{"compound": "HfSeS/antimonene van der Waals heterostructure", "method": "HSE06 with r2SCAN's spin-orbit shift", "calculated bandgap of the bottom layer [eV]": 1.47, "calculated bandgap of the top layer [eV]": 1.41}
{"compound": "SbI3/MoTe2 van der Waals heterostructure", "method": "HSE06 with r2SCAN's spin-orbit shift", "calculated bandgap of the bottom layer [eV]": 1.37, "calculated bandgap of the top layer [eV]": 2.42}
{"compound": "ZrS2/MoxW1−xSe2 (x = 0.75) van der Waals heterostructure", "method": "HSE06 with r2SCAN's spin-orbit shift", "calculated bandgap of the bottom layer [eV]": 1.78, "calculated bandgap of the top layer [eV]": 1.98}
{"compound": "BiTeCl/WSeTe van der Waals heterostructure", "method": "HSE06 with r2SCAN's spin-orbit shift", "remark": "unreliable, as it has next to no gap", "calculated bandgap of the bottom layer [eV]": 1.49, "calculated bandgap of the top layer [eV]": 1.54}
{"compound": "CdBr2/MoxW1−xTe2 (x = 0.75) van der Waals heterostructure", "method": "HSE06 with r2SCAN's spin-orbit shift", "calculated bandgap of the bottom layer [eV]": 1.33, "calculated bandgap of the top layer [eV]": 4.38}
{"compound": "Ca(OH)2/WSe2 van der Waals heterostructure", "method": "HSE06 with r2SCAN's spin-orbit shift", "calculated bandgap of the bottom layer [eV]": 1.72, "calculated bandgap of the top layer [eV]": 5.13}
{"compound": "PdS2/WTeS van der Waals heterostructure", "method": "HSE06 with r2SCAN's spin-orbit shift", "calculated bandgap of the bottom layer [eV]": 1.65, "calculated bandgap of the top layer [eV]": 2.21}
{"compound": "CaI2 on GeS", "method": "HSE06 with r2SCAN's spin-orbit shift", "calculated bandgap of the bottom layer [eV]": 2.38, "calculated bandgap of the top layer [eV]": 4.65}